Computed values

[r²SCAN] PdSnS in Pca21, at 600 K: ω at 50% κph accumulation = 48 cm^-1, ω at 90% κph accumulation = 91 cm^-1